Simulation summary

ωB97M-V//PBE0-D3(BJ) predicts that the gas-phase reaction AlMeCl2(NH3) → AlMeCl2 + NH3 (remark: this method missed its lab check) has a Gibbs energy of reaction at 700 K and 1 bar of 29 kJ/mol.